Simulation summary

Task: estimate the r2SCAN with HSE06 band edges result for N on S's site in Dy2OS2 (P21/c) (site 4e at 0.42 0.22 0.47).
Answer: full width at half maximum of the emission band at 300 K for electron capture at charge 0 0.59 eV

Task: estimate the r2SCAN with HSE06 band edges result for Al on B's site in CaAlO(BO3) (Ccc2).
Answer: full width at half maximum of the emission band at 300 K for electron capture at charge +1 0.79 eV

Q: What does r2SCAN with HSE06 band edges give for the Ba vacancy in monoclinic Ba<sub>3</sub>F<sub>3</sub>N (P2<sub>1</sub>/m) (site 2e at 0.22 0.25 0.92) (remark: further charges may be stable)?
A: The full width at half maximum of the emission band at 300 K for electron capture at charge -1 is 0.45 eV.

Task: estimate the r2SCAN with HSE06 band edges result for Pb-site Bi in orthorhombic lead uranate (Pbcm) (remark: further charges may be stable).
Answer: free-to-bound emission linewidth at 300 K (hole capture in charge state 0) 0.57 eV

Q: What does r2SCAN with HSE06 band edges give for Al vacancy in GaAlP2 (R3m)?
A: The full width at half maximum of the emission band at 300 K for electron capture at charge +3 is 0.25 eV.

Q: What does r2SCAN with HSE06 band edges give for the Si vacancy in tetragonal Al<sub>2</sub>BeN<sub>4</sub>Si (I-42m)?
A: The full width at half maximum of the emission band at 300 K for electron capture at charge +2 is 0.62 eV.

Task: estimate the r2SCAN+rVV10 with HSE06 band edges result for a native Ti interstitial in alpha-titanium nitride bromide (Pmmn) (remark: further charges may be stable).
Answer: free-to-bound emission linewidth at 300 K (hole capture in charge state +3) 0.45 eV

Q: What does r2SCAN with HSE06 band edges give for Ti on W's site in Ti3W(PO4)6 (R3)?
A: The full width at half maximum of the emission band at 300 K for electron capture at charge -1 is 0.77 eV.